First-principles data

Crystal, Space group, Method, Remark, Mixing energy relative to Ti₂RuFe₂IrGa₂ and Ti₂RuFe₂IrZn₂ in the P4̄m2 structure [meV atom⁻¹]
Ti4Ru2Fe4Ir2Zn3Ga, Fmm2, r²SCAN, doubtful: it includes the strain energy of another functional's geometry, 3.441